C₁₄H₁₀BrMnN₂O₃S (P1̄, #2); r²SCAN+rVV10; energy above hull 267 meV/atom; cohesive energy 5.15 eV/atom; density 1.91 g/cm³
RbMgCO₃F (P6̄2m, #189); r²SCAN + SOC; valence spin splitting 0.00 meV; conduction spin splitting 0.00 meV
Dy2Tl (Pmmn); r2SCAN meta-GGA; net moment without 4f moments 0.88 μB per formula unit; magnetisation without 4f moments 0.12 T; spin polarisation at Fermi level percent without 4f moments 52
Cu₂AsF₆ (C2/c, #15); r²SCAN+U+rVV10; volume 13.2 Å³ per atom
Pd9Ag2Sb (P4/mmm); r2SCAN meta-GGA; states at Fermi level with spin-orbit coupling 0.69 per eV per atom
C15 Fe₂Lu (Fd3̄m, #227); r2SCAN meta-GGA; volume 15.6 Å³ per atom
Mg₂Cs₃Br₇ (I4/mmm, #139); r²SCAN+rVV10 shifted to the HSE06 gap; onset of direct absorption at 1 per μm 4.74 eV; calculated onset above band gap 0.26 eV; onset of direct absorption at 10 per μm 6.14 eV; direct absorption at 589 nm 0.00 per μm; efficiency of an ideal solar cell 0.5 μm thick by direct absorption 0.0 %
Al₆Cu₆Pu (Immm, #71); r2SCAN meta-GGA; mean Bader charge (Pu) 1.03 e; mean Bader charge (Cu) -0.98 e; mean Bader charge (Al) 0.80 e
Ta₃YO₉ (Pnma, #62); r2SCAN meta-GGA; field gradient Vzz (Y) 7.91 ×10²¹ V/m²; field gradient's asymmetry (Y) 0.66
CeNa₂Rb₃F₉ (P3̄m1, #164); r2SCAN meta-GGA; calculated band gap 1.32 eV
UCe₃Rb₄Se₈ (R3̄m, #166); r²SCAN+rVV10 shifted to the HSE06 gap; refractive index at long wavelengths 2.30; electronic permittivity 5.30; refractive index at 589 nm 2.21; birefringence at long wavelengths 0.214; birefringence at 589 nm 0.004; onset of direct absorption at 1 per μm 1.23 eV
WK₂Br₄F₂ (C2/m, #12); r²SCAN+U+rVV10 shifted to the HSE06 gap; refractive index at 589 nm (nearly perpendicular to the bc plane) 1.77; refractive index at 589 nm (at 11° from c) 1.99; refractive index at 589 nm (at 8° from b) 2.02
Pt₂IrLa₈ (C2/m, #12); r2SCAN meta-GGA; electrons per atom (filled shells, Pt 5d) 8.9; band centre from the Fermi level (filled shells, Pt 5d) -3.58 eV
ThNiAs (I41md); r2SCAN meta-GGA; permittivity at 633 nm (ε1) 9.0; permittivity at 633 nm (ε2) 17
In5Ga5Bi (P-6m2); r2SCAN meta-GGA; colour CIELAB (L*) 92; colour CIELAB (a*) 0.00; colour CIELAB (b*) -1; colour CIELAB (C*) 1
Sn₇Cu₄Ca₃ (C2/m, #12); r2SCAN meta-GGA; mean Bader basin volume (Ca) 14.6 Å³; mean Bader basin volume (Cu) 18.6 Å³; mean Bader basin volume (Sn) 27.8 Å³
PuAgKBr₅ (C2/c, #15); r²SCAN+U; site moments (Pu) 4.82 μB
Al₂Cu₄TiSc (I4₁/amd, #141); r2SCAN meta-GGA; absorption of a small sphere in water (400 to 700 nm) 17 μm²/μm³; absorption of a small sphere in water (700 to 1350 nm) 6.2 μm²/μm³
CoB₂O₄ (C2/c, #15); r²SCAN+U; mean Bader basin volume (Co) 9.0 Å³; mean Bader basin volume (B) 1.2 Å³; mean Bader basin volume (O) 11.0 Å³
AlInTi₄N₂ (P6̄m2, #187); r2SCAN meta-GGA; field gradient Vzz (In) -21.1 ×10²¹ V/m²; field gradient's asymmetry (In) 0.00; quadrupole coupling size (In) 395 MHz; highest NQR line (In) 65.8 MHz; field gradient Vzz (Al) -4.25 ×10²¹ V/m²; field gradient's asymmetry (Al) 0.00
Zr5Co (Cm); r2SCAN meta-GGA; states at the Fermi level 1.11 per eV per atom
CuCaSeF (P4/nmm, #129); r2SCAN meta-GGA; formation energy -2.22 eV per atom
Mg₆CaSr₅ (Immm, #71); r2SCAN meta-GGA; elastic constant (C44) 21.5 GPa; elastic constant (C55) 5.5 GPa; elastic constant (C66) 21.3 GPa
InRhNiLa (Pmma, #51); r2SCAN meta-GGA; quadrupole coupling size (Ni) 14.4 MHz; highest NQR line (Ni) 7.22 MHz; field gradient Vzz (Rh) -8.61 ×10²¹ V/m²; field gradient's asymmetry (Rh) 0.68; field gradient Vzz (In) 9.83 ×10²¹ V/m²; field gradient's asymmetry (In) 0.45